First-principles data

Crystal; Case; Functional; Computed gap of the thin slab with its surface states (before the step) [eV]; Highest occupied level of the slab (before the step, relative to vacuum) [eV]; Lowest unoccupied level of the slab (before the step, relative to vacuum) [eV]; Computed gap of the thin slab with its surface states (at the transition state) [eV]; Computed gap of the thin slab with its surface states (after the step, with any gaseous product gone) [eV]; Highest occupied level of the slab (after the step, with any gaseous product gone, relative to vacuum) [eV]
hydroxylated α-cristobalite SiO2(101) (single silanols, 4.9 OH/nm²); "reaction O-SiHCl2* + NH3 → O-SiCl2(NH2)* + H2 (co-reactant's ligand exchange; following O-H* + SiHCl3 → O-SiHCl2* + HCl; the grafted Si is bonded to one O of the surface), cell area 1.63 nm²"; HSE06-D3(BJ)//r2SCAN+rVV10; 7.79; -9.01; -1.22; 6.46; 7.12; -8.41